| crystal | symmetry | system | theory | remark | effective mass of electrons [m_e] |
|---|---|---|---|---|---|
| Ba4SbTe2Br | I4/mmm | - | r2SCAN | doubtful | 0.38 |
| C8H8N2O2 | C2/c | at 3 GPa | BLYP+D3(BJ) | - | 1.67 |